{"compound": "a-HfO2 (6.7 OH/nm²)", "system": "reaction Hf(NO3)4 → Hf(NO3)3* + NO3* at a full inhibitor layer of (dimethylamino)trimethylsilane (bound by SiMe3(NMe2) + H* → SiC3H9* + C2H7N; 2.5 per nm²), less one molecule per cell,, 1.19 nm² cell", "method": "HSE06-D3(BJ)//r²SCAN+rVV10", "remark": "not checked against measurements; one patch of a glass that a learned potential made", "apparent barrier (transition state vs. separated reactants) [eV]": -1.70, "activation energy E_a referenced to the adsorbed state [eV]": 0.32, "ΔE_TS, inhibited minus uninhibited surface, each at its best site [eV]": 0.59, "adsorbed-product state energy with respect to the isolated reactants [eV]": -2.02}
{"compound": "bare Cu(111) surface", "system": "reaction [C3H7O]* + Hf(NMe2)4 → NMe2* + [C3H7O]Hf(NMe2)3 (Hf(NMe2)4 = tetrakis(dimethylamido)hafnium) at a full inhibitor layer of isopropanol (bound by iPrOH → C3H7O* + ½ H2; 3.4 per nm²), less one molecule per cell,, 1.48 nm² cell", "method": "rev-vdW-DF2//r²SCAN+rVV10", "remark": "not checked against measurements; from a constrained structure, not a true saddle; the products lie above the transition state; the top may be a constrained point on the way into the layer", "apparent barrier (transition state vs. separated reactants) [eV]": 0.06}
{"compound": "TiN(100) (clean surface)", "system": "reaction MoO2Cl2 → MoO2Cl* + Cl* at a full inhibitor layer of CF3C2H4SH (bound by CF3C2H4SH → C3H4SF3* + ½ H2; 5.6 per nm²), 1.78 nm² cell", "method": "optB88-vdW//r²SCAN+rVV10", "remark": "not checked against measurements; the top may be a constrained point on the way into the layer", "apparent barrier (transition state vs. separated reactants) [eV]": 3.39, "ΔE_TS, inhibited minus uninhibited surface, each at its best site [eV]": 6.87}
{"compound": "amorphous WO3 with 4.1 OH per nm² (a model of tungsten's native oxide), carrying the product of O-H* + Ru(EtCp)(NC4H4) → O-Ru(EtCp)* + pyrrole", "system": "reaction Ru(EtCp)* + H2 → RuH* + EtCpH, 1.46 nm² cell", "method": "rev-vdW-DF2//r²SCAN+rVV10", "remark": "not checked against measurements; a lower path may exist; one patch of a glass that a learned potential made; the reference surface relaxed to a lower form", "apparent barrier (transition state vs. separated reactants) [eV]": 0.95}